Formula  Space group  Functional  Occupation n_5p per Sn atom  Centre of gravity of the occupied Sn 5p states with respect to the Fermi energy [eV]
Sc3Co8Sn  P3m1, #156  r2SCAN meta-GGA  3.3  -3.96